Computed values

ordered PdSi₀.₂₅Ge₀.₇₅ (space group Pm, monoclinic) by PET-MAD-S 1.6 (machine-learned potential) → Voigt–Reuss–Hill shear modulus 51.55 GPa, VRH-averaged elastic modulus E 136.0 GPa, maximum zone-centre phonon frequency ω_max of the modelled cell 323.0 1/cm, mixing enthalpy with respect to Pnma PdSi and Pnma PdGe 6.112 meV per atom, ν (Hill average) 0.319, polycrystalline P-wave velocity 4.702 km s⁻¹
Al₃PbSr₂Ge₃H₃ (space group R3, rhombohedral) by PET-MAD-S 1.6 (machine-learned potential) → Voigt–Reuss–Hill shear modulus 30.88 GPa, VRH-averaged elastic modulus E 75.57 GPa, maximum zone-centre phonon frequency ω_max of the modelled cell 1367 1/cm, ν (Hill average) 0.224, polycrystalline P-wave velocity 4.245 km s⁻¹, aggregate shear-wave velocity V_S 2.533 km s⁻¹
Ta₃W₃B₂P₂ (space group Amm2, orthorhombic) by PET-OMAD-S (machine-learned potential) → Voigt–Reuss–Hill shear modulus 110.9 GPa, VRH-averaged elastic modulus E 291.5 GPa, maximum zone-centre phonon frequency ω_max of the modelled cell 570.5 1/cm
Y3Sb2P (space group Immm) by MACE-MPA-0 (machine-learned potential) → Voigt–Reuss–Hill shear modulus 42.26 GPa, VRH-averaged elastic modulus E 104.8 GPa, maximum zone-centre phonon frequency ω_max of the modelled cell 226.2 1/cm, mixing enthalpy with respect to Fm3̄m YSb and Fm3̄m YP 43.78 meV per atom, ν (Hill average) 0.240, polycrystalline P-wave velocity 4.760 km s⁻¹